Simulation summary

monoclinic Ga2AlNAs2 in Cm / PBEsol / lowest optical phonon at the zone centre (negative if imaginary): 77.19 cm⁻¹
tetragonal NaBaAgHfSe4 in I-4 / SevenNet-0 (machine-learned potential) / lowest optical phonon at the zone centre (negative if imaginary): 15.76 cm⁻¹
Ba4AsSe2Cl in P2/m / LDA / lowest optical phonon at the zone centre (negative if imaginary): 48.90 cm⁻¹
orthorhombic TaNb2Cr2Mo in Cmmm / PBEsol / lowest optical phonon at the zone centre (negative if imaginary): 68.54 cm⁻¹
tetragonal NaMg2AlS4 in I-42m / PET-MAD-S 1.6 (machine-learned potential) / lowest optical phonon at the zone centre (negative if imaginary): 116.7 cm⁻¹ / mean lattice thermal conductivity at 300 K: 9.160 W/(m K) / lattice thermal conductivity across the c axis at 300 K: 9.317 W/(m K) / lattice thermal conductivity along the c axis at 300 K: 8.846 W/(m K) / mean lattice thermal conductivity at 300 K with a single isotope of each element: 9.276 W/(m K)
L12 TiPd3 in Pm-3m, +0.75% biaxial strain in the (111) plane / HISS / lowest optical phonon at the zone centre (negative if imaginary): 114.4 cm⁻¹
tetragonal CaAlYZn in P4mm / PET-OMat-S (machine-learned potential) / lowest optical phonon at the zone centre (negative if imaginary): 116.4 cm⁻¹
rhombohedral MgZn6Se5Te2 in R3m / MACE-MPA-0 (machine-learned potential) / lowest optical phonon at the zone centre (negative if imaginary): 22.11 cm⁻¹
monoclinic Cu2CdGeSe3Te in Cm, +1% uniaxial deformation along [010], cell otherwise fixed / PBEsol / lowest optical phonon at the zone centre (negative if imaginary): 44.35 cm⁻¹
monoclinic Ca4Pd4LiZn in C2/m / PET-OMat-S (machine-learned potential) / lowest optical phonon at the zone centre (negative if imaginary): 70.05 cm⁻¹
rhombohedral Ga2Al5As2Sb5 in R3m / HSE06 / lowest optical phonon at the zone centre (negative if imaginary): 31.49 cm⁻¹
trigonal Zr3S2Se4 in P-3m1 / GFN1-xTB (tight binding) (remark: doubtful: it relaxed to a cell whose proportions differ from the given one's by over 8%) / lowest optical phonon at the zone centre (negative if imaginary): 18.70 cm⁻¹
trigonal ordered Cd0.5Hg0.25Zn0.25Te in P3m1, strained +4.5% in shear between [0001] and [11-20] / HISS / lowest optical phonon at the zone centre (negative if imaginary): 23.31 cm⁻¹
V2GaC in P63/mmc, -1.5% biaxial strain in the (0001) plane / PBEsol / lowest optical phonon at the zone centre (negative if imaginary): 98.83 cm⁻¹
AuBiOTe in Cmme / HSE06 / lowest optical phonon at the zone centre (negative if imaginary): -29.83 cm⁻¹
trigonal Ca2Au3 in P-3m1 / HISS / lowest optical phonon at the zone centre (negative if imaginary): 31.44 cm⁻¹